orthorhombic Cd2Li2RbCsTe4 (space group C222) was studied in PBEsol, where its average volume per atom equals 31.9 Å3/atom.

Within BEEF-vdW, cubic LiS (lithium disulfide) (space group Fm-3m) is found to have an average volume per atom of 16.0 Å3/atom.

MgHgTe2 (space group Pmn21) (-0.75% uniaxial strain along [010]) was studied in PBEsol, where its average volume per atom equals 33.8 Å3/atom.

Within PET-OMat-S (machine-learned potential), hexagonal Co2Pt3Mo (space group P-6m2) is found to have an average volume per atom of 14.2 Å3/atom.